Computed values

Cs2SrMnI2Br4 (space group I4/mmm) by HSE06 (remark: doubtful: the cell and its end members may not have kept one structure) → energy of mixing from Cs2SrMnBr6 and Cs2SrMnI6 in the Fm-3m structure 4.860 meV/atom